orthorhombic hafnium(IV) silicate in Cmmm | DFT (LDA) | θ_D^el 671.8 K
ReO3 in P6322 | DFT (PBE) | average DOS within approximately ±0.2 eV of the Fermi level 0.216 states/eV per atom
monoclinic Zr3Ti3C2N4 in Cm | PET-MAD-S 1.6 (machine-learned potential) | cell volume per atom 11 A^3/atom
Ba2TiPbO6 in Fm-3m | DFT (PBEsol) | conduction-band effective mass 0.37 mₑ